First-principles data

In2ZrBr6 (space group P4/mnc)
functional: r²SCAN+rVV10
remark: has imaginary modes
most imaginary phonon frequency: -20 cm-1
highest phonon frequency: 255 cm-1
highest longitudinal phonon frequency at gamma: 255 cm-1

AgCrF5 (space group C2/m)
functional: r²SCAN+U
remark: has imaginary modes
most imaginary phonon frequency: -63 cm-1
highest phonon frequency: 682 cm-1
highest longitudinal phonon frequency at gamma: 682 cm-1